formula, symmetry, case, functional, remark, substitution energy [eV]
YSc2Pd4Zn, R-3m, "In atom occupying a Zn lattice site, 1 in 4", HSE, -, -0.3
ordered In0.2Ga0.8N, Cm, "Mn atom occupying a Ga lattice site (site 3 of 4), 1 in 12", r²SCAN, -, 1.2
YZnSn, P6_3/mmc, "As atom occupying a Sn lattice site, 1 in 12", PET-OMAD-S (machine-learned potential), -, -0.2
CuSn2, Fm-3m, "Pb substituting for Sn, 1 in 16", HSE, -, 0.1
HfMoO4, I4_1/amd, "Bi atom occupying a Mo lattice site, 1 in 4", SOGGA, doubtful: it includes the strain energy of another functional's geometry, 1.5
D022 NbAl3, I4/mmm, "As substituting for Al (site 1 of 2), 1 in 27", HSE, -, 1.4
Ba2Ir3O9, I23, "N atom occupying an O lattice site (site 1 of 2), 1 in 18", GGA-PBEsol, -, 2.9
Zr2Ti3NbN6, P3m1, "Hf atom occupying a Zr lattice site (site 1 of 2), 1 in 8", r2SCAN+SOC, -, 0.0
H3GaNF3, C2, "Al atom occupying a Ga lattice site, 1 in 6", GGA-PBEsol, doubtful: it relaxed to a cell whose proportions differ from the given one's by over 8%, -3.3
Y2Ir4CuP3, P-4m2, "S atom occupying a P lattice site (4-fold site), 1 in 12", r²SCAN, -, 1.0
CaLaCuSe2Te, Cmcm, "Cl substituting for Te, 1 in 6", MACE-MPA-0 (machine-learned potential), -, -0.5
ordered HfS0.8Se1.2, P-1, "Cl atom occupying a S lattice site (site 2 of 2), 1 in 8", r²SCAN, doubtful: it includes the strain energy of another functional's geometry, 0.1
Li2Mg2BiAs, P-4m2, "In atom occupying a Mg lattice site, 1 in 8", GGA-PBEsol, -, 1.3
SrAgCu2Sb2, P-3m1, "Ga substituting for Sb, 1 in 8", r2SCAN+SOC, -, 0.6
MoSi2-type Au2Al, I4/mmm, "Hg atom occupying an Al lattice site, 1 in 9", GGA-PBEsol, -, 1.7
Cr3Si-type V3Pt, -, "Zr atom occupying a vanadium lattice site, 1 in 24", r²SCAN, -, 0.4